Calculated properties

According to PET-OMAD-S (machine-learned potential), Al_Ga^{0} (site 3 of 3) in tetragonal Sc2Ga8Al in P4/mmm, #123 (44-atom cell, chemical potentials of the pure elements) has a formation energy of 0.13 eV. According to r2SCAN+rVV10, tetragonal SrTe3 in P-421m, #113 has an onset of strong absorption (10 per μm) of 1.589 eV, a reflectance at 589 nm of 49.09 %, a refractive index at 589 nm of 4.533, an extinction coefficient at 589 nm of 2.236, a refractive index at 193 nm of 1.434 and an extinction coefficient at 193 nm of 1.760.